compound & system & theory & remark & surface density of contacts between the film's Ga and the electrode's Ru [per nm²] & minimum Ga(film)–Ru(electrode) interatomic distance d_min [Å] & mean interfacial bond length between film Ga and electrode Ru [Å] & surface density of contacts between the film's Sc and the electrode's Ru [per nm²] & minimum Sc(film)–Ru(electrode) interatomic distance d_min [Å] & mean interfacial bond length between film Sc and electrode Ru [Å] \\
\hline
shorted thin-film capacitor of wurtzite-structured Ga0.67Sc0.33N(0001) with Ru-terminated RuAl(001) as top and bottom electrodes & 8 cation planes thick, ordered alloy with zigzag chains of the rarer cation, CsCl-type RuAl strained to fit the film, single domain, at the interface that the polarization points toward & r2SCAN+rVV10 & not checked against measurements; an interface reacted & 23.5 & 2.43 & 2.68 & 14.1 & 2.58 & 3.00 \\